According to PBEsol on r2SCAN geometries, vacancy-assisted calcium migration in hafnium mononitride in #225 (Hf-site substitutional–vacancy pair, vacancy also on the Hf site) (remark: not checked against measurements; activation energies built on it missed their lab check) has an activation energy for migration in three dimensions of 4.92 eV and a highest saddle-point energy for solute jumps, relative to the most stable solute–vacancy pair of 3.70 eV. At the RPBE on r2SCAN geometries level, vacancy-assisted cobalt migration in hafnium monocarbide in #225 (C-site substitutional–vacancy pair, vacancy also on the C site) (remark: not checked against measurements; a lower path may be missing; activation energies built on it missed their lab check) shows an activation energy for migration in three dimensions of 2.12 eV and a highest saddle-point energy for solute jumps, relative to the most stable solute–vacancy pair of 0.43 eV. According to PBEsol, V_O migration along the (100) twin boundary of monoclinic ZrO2 (charge +2) (remark: the same calculation in r2SCAN missed its lab check; no finite-size charge correction) has a ΔEm ([010]) of 0.82 eV, a ΔEm ([001]) of 0.69 eV and a lowest-direction migration energy relative to bulk of 0.01 eV. At the PBEsol level, Hf migration by the vacancy mechanism in cubic Sc2O3 in Ia-3 (path: the lowest for long-range travel, on Sc's site, paired with a vacancy of Sc, charge -2) (remark: not checked against measurements) shows a migration barrier of 3.02 eV, a migration volume ΔVm = ∂Em/∂P of -3.9 Å^3, a lowest slope of migration energy vs. tensile biaxial strain in the (001) plane among hop orientations of -97 meV/%, a strain derivative of the migration barrier for biaxial strain in the (001) plane (tensile positive), maximum over orientations of 170 meV/%, a lower limit over orientations of the slope of hopping barrier versus tensile strain, uniaxial loading along [110] of -88 meV/% and a (∂Em/∂ε)_max over orientations, uniaxial stress along [110], tension positive of 132 meV/%. At the r2SCAN level, interstitial zinc (Zn_i) diffusion in zinc-blende gallium(III) arsenide (path: the lowest for long-range travel, charge 0) shows a migration barrier of 1.25 eV. According to PBEsol, diffusion of the pair of substitutional Cu and a vacancy on Si sites along the Σ11 (113)[1-10] symmetric tilt grain boundary in fluorite NiSi2 (remark: not checked against measurements) has a ΔEm ([1-10]) of 1.23 eV, a ΔEm ([33-2]) of 1.86 eV, a lowest-direction migration energy relative to bulk of -0.34 eV and a migration barrier in the easiest direction minus the bulk's, plus the segregation energy of -0.12 eV. According to r2SCAN, diffusion of the Si vacancy along the coincidence interface of B20 CoSi(001) with Ta-terminated WC-type TaN(0001) (8:21 coincidence cell, rotation angle 0°, TaN strained by -0.5% and -1.5%) (remark: this method missed its lab check; an idealized interface; the host has moments that may be an artifact; not relaxed in its magnetic state; r2SCAN probably overstates its magnetism; the interface was relaxed in a higher electronic state) has a ΔEm ([100]) of 2.02 eV, a ΔEm ([010]) of 2.02 eV, a lowest-direction migration energy relative to bulk of 0.95 eV and a migration barrier in the easiest direction minus the bulk's, plus the segregation energy of -0.58 eV. At the optB86b-vdW on r2SCAN geometries level, Ga migration by the vacancy mechanism in Ti2CN in I41/amd (an ordered alloy, on Ti's site, paired with a vacancy of Ti) (remark: not checked against measurements; activation energies built on it missed their lab check) shows an activation energy for migration in three dimensions of 4.10 eV and a highest saddle-point energy for solute jumps, relative to the most stable solute–vacancy pair of 1.31 eV. According to RPBE on r2SCAN geometries, interstitial gallium (Ga_i) diffusion in tantalum mononitride in #187 (remark: not checked against measurements) has an Em in the (001) plane of 2.66 eV, an Em (3D), upper bound of 4.23 eV, a solution energy at the highest saddle point, relative to bulk Ga of 12.64 eV, a ΔE (true interstitial − most stable form, on a host atom's site) of 1.27 eV and an interstitial migration energy Em along a path that never takes a substitutional site of 1.55 eV. According to RPBE on r2SCAN geometries, vacancy-assisted palladium migration in niobium mononitride in #187 (N-site substitutional–vacancy pair, vacancy also on the N site) (remark: not checked against measurements; an upper bound; activation energies built on it missed their lab check) has an Em in the (001) plane of 2.91 eV, an Em (3D), upper bound of 3.90 eV and a highest saddle-point energy for solute jumps, relative to the most stable solute–vacancy pair of 0.92 eV. According to RPBE on r2SCAN geometries, interstitial sodium (Na_i) diffusion in zirconium diboride in #191 (remark: not checked against measurements) has an Em in the (001) plane of 0.71 eV and an activation energy for migration in three dimensions of 1.78 eV. According to optB86b-vdW on r2SCAN geometries, Ga migration by the interstitial mechanism in TiAlN2 in I41/amd (an ordered alloy) (remark: not checked against measurements; a lower, disordered structure isn't counted) has a migration barrier Em (∥ [001]) of 0.75 eV, an activation energy for migration in three dimensions of 0.82 eV and a solution energy at the highest saddle point, relative to bulk Ga of 11.41 eV.